Mg$_{9}$Tc(CN$_{2}$)$_{10}$ [No. 164]; r2SCAN (remark: the magnetic order is undecided); maximum atomic magnetic moment μ$_{max}$: 0.78 Bohr magnetons; magnetization: 0.03 T; absolute spin polarisation at the Fermi level: 100 %; magnetic energy difference ΔE = E$_{other}$ − E$_{FM}$ (lowest-energy other order): 0.0 meV per magnetic atom
Ta2RhZn [R-3m], no spin; r2SCAN; V/N: 16 Å3/atom
Rh$_{2}$Si$_{3}$S$_{3}$ [No. 148]; r2SCAN; computed band gap E$_{g}$: 1.0 eV
B$_{5}$C$_{2}$ [No. 5]; HSE06; computed band gap E$_{g}$: 3.9 eV
Zn$_{3}$HfO$_{5}$ [No. 62]; r2SCAN; total magnetic moment per atom: 0.0 μB per atom
NiSc$_{2}$O$_{4}$ [No. 227]; r2SCAN+U; V/N: 12 Å3/atom
Rb2CrCl5·H2O [Pnma]; r2SCAN+U; energy of the lowest non-altermagnetic order relative to the lowest altermagnetic order: -0.4 meV per magnetic atom
Sr2NiGa5Si [Pma2]; r2SCAN; total magnetic moment per atom: 0.0 μB per atom
Sc2Ta3Ir5 [P21/m]; r2SCAN; formation energy: -0.8 eV/atom
CuSiO [No. 2]; r2SCAN; V/N: 14 Å3/atom
Y3S5 [P21]; r2SCAN+rVV10; V/N: 21 Å3/atom
NiAs-type MgSe [P63/mmc]; r2SCAN+rVV10; formation energy: -1.2 eV/atom; vs expt.: MgSe (phase not stated): formation enthalpy = -1.414 eV/atom
Mn5Ga3Ge2 [Cmcm]; r2SCAN; density ρ: 6.84 g/cm3; energy relative to competing phases: 86 meV per atom; cohesive energy E$_{c}$: 3.36 eV/atom; D(E$_{F}$): 0.63 per eV per atom
Zr$_{21}$S$_{8}$ [No. 87]; r2SCAN; formation energy: -1.0 eV/atom
Cu$_{3}$ZnSi$_{4}$O$_{12}$ [No. 31]; r2SCAN+U; bulk elastic modulus: 39 GPa
MnFe2In3O9 [Cmcm]; r2SCAN+U; formation energy: -1.9 eV/atom
CoMn2Y [#13]; r2SCAN; maximum atomic magnetic moment μ$_{max}$: 3.49 Bohr magnetons; magnetization: 0.00 T; absolute spin polarisation at the Fermi level: 0.00 %; magnetic energy difference ΔE = E$_{other}$ − E$_{FM}$ (lowest-energy other order): -40 meV per magnetic atom
Ni3RuSb3 [P63/mmc]; r2SCAN+rVV10; V/N: 17 Å3/atom
MgBePN$_{3}$ [No. 9]; r2SCAN; formation energy: -1.1 eV/atom
Fe$_{4}$Ir$_{3}$Ga [No. 187]; r2SCAN; elastic shear modulus: 95 GPa; modulus of elasticity: 247 GPa
HoCCl6 [P-31m]; r2SCAN+rVV10 (remark: 4f levels left out); computed direct band gap: 4.66 eV
AgInO(AsO4) [C2/c]; r2SCAN+rVV10; maximum atomic magnetic moment μ$_{max}$: 0.41 Bohr magnetons; magnetization: 0.00 T; magnetic energy difference ΔE = E$_{other}$ − E$_{FM}$ (lowest-energy other order): -29 meV per magnetic atom
Mg$_{3}$TeO$_{6}$ [No. 148]; r2SCAN; V/N: 11 Å3/atom
NbOF [No. 2]; r2SCAN; formation energy: -2.8 eV/atom
LaPd$_{5}$ [No. 191]; r2SCAN; elastic shear modulus: 46 GPa; modulus of elasticity: 125 GPa
SrCdI$_{4}$ [No. 63]; r2SCAN; V/N: 46 Å3/atom
TcAlC$_{2}$(0001) slab [No. 194]; r2SCAN; specific surface energy: 2.5 J m⁻²
Cr$_{3}$Mn$_{2}$ [No. 139]; r2SCAN+rVV10; total magnetic moment per atom: 0.0 μB per atom
MgSiO2(TeO3) [P-1]; r2SCAN+rVV10; total magnetic moment per atom: 0.0 μB per atom
CoRuWTe6 [P-1]; r2SCAN+rVV10; density ρ: 8.41 g/cm3; energy relative to competing phases: 63 meV per atom; cohesive energy E$_{c}$: 4.08 eV/atom; D(E$_{F}$): 0.50 per eV per atom
Pd2SiS4 [P4/nmm]; HSE06; computed band gap E$_{g}$: 1.5 eV
Hf3O5 [C2]; r2SCAN; V/N: 12 Å3/atom